crystal	symmetry	functional	remark	formation energy referenced to the R-3m phases of Ni₃Cu and Ni₃Ag [meV/atom]
Ni₉Cu₂Ag	C2/m, No. 12	optB88-vdW	doubtful: it includes the strain energy of another functional's geometry	4.548